r2SCAN ΔSCF on HSE06 geometries predicts that a Hf atom (bonded to 8 O at 2.03 to 2.80 Å; bonded to the added O; 2.1 Å into the amorphous HfO2 from the interface) at interstitial O (charge -2; 2.8 Å into the amorphous HfO2 from the interface) in a stack of a-HfO2/a-SiO2 stack (remark: atoms' shifts narrowly missed their lab check; one small model of the interface; includes a wider rearrangement of the stack; atoms move off their sites; the frozen core made Hf's shifts 21% too large in test molecules) has a defect-induced shift in the Hf 4f binding energy of the same atom of -0.85 eV. HSE06 ΔSCF predicts that a Hf atom (bonded to 7 O at 2.04 to 2.37 Å; 5.3 Å into the amorphous HfO2 from the SiO2/HfO2 interface nearest the channel's lower face) in a stack of HfO2/nitrided SiO2 on Si(001) (remark: atoms' shifts narrowly missed their lab check; one small model of the interface; a final state kept from drawing electrons into an empty level; the frozen core made Hf's shifts 21% too large in test molecules) has a Hf 4f binding energy shift relative to the average inside the amorphous HfO2 of 0.29 eV.